In-Ga-Zn oxide (amorphous, 1:4:1 metal atomic ratio), O atom (bonded to 3 Ga; 2.84 Å from the defect) at an O vacancy (charge 0; the missing O was bonded to 1 In and 2 Ga; nearest metals Ga at 1.6 Å, Ga at 1.7 Å, In at 2.0 Å, Ga at 3.0 Å and Ga at 3.3 Å)
functional: LAK on r²SCAN geometries
remark: such values missed their lab check; a learned potential made the glass
quadrupole coupling C_Q of ¹⁷O: 4.66 MHz

alpha-NaHg, r2SCAN cell and atomic positions, with b > a > c
functional: DFT (PBEsol)
mean Fermi velocity: 8.73 ×10⁵ m/s

isolated K adatom on Cu(100)
functional: DFT (PBEsol)
remark: the same calculation in r2SCAN+rVV10 missed its lab check on barriers
hopping diffusion barrier in the easiest direction: 0.036 eV

the reactant complex of the gas-phase ligand exchange Ir(EtCp)(chd) + AlH3 → IrH(chd) + AlH2(EtCp), singlet; chd: 1,3-cyclohexadiene
functional: PW6B95-D3(BJ)//ωB97X-D3(BJ)
remark: not checked against measurements
enthalpy at 298 K relative to the separated reactants: -59.3 kJ/mol